First-principles data

Crystal  Symmetry  System  Theory  Remark  Total magnetic moment in charge state +1 [μB]  Total magnetic moment in charge state 0 [μB]
Cu2O  Pn-3m  N on O's site next to N on O's site  HSE06  another spin is within 0.1 eV  3  2